| Compound | Space group | Case | Functional | Binding energy Eb (Fermi level at the valence band maximum, energy released on pairing) [eV] | Binding energy Eb (Fermi level in the middle of the gap, energy released on pairing) [eV] | Binding energy Eb (Fermi level at the conduction band minimum, energy released on pairing) [eV] | Binding energy Eb (neutral defects, energy released on pairing) [eV] |
|---|---|---|---|---|---|---|---|
| 2H-WSe2 | P63/mmc | vacancy of W next to interstitial H | HSE06 hybrid DFT | 0.59 | 1.38 | 1.74 | 1.74 |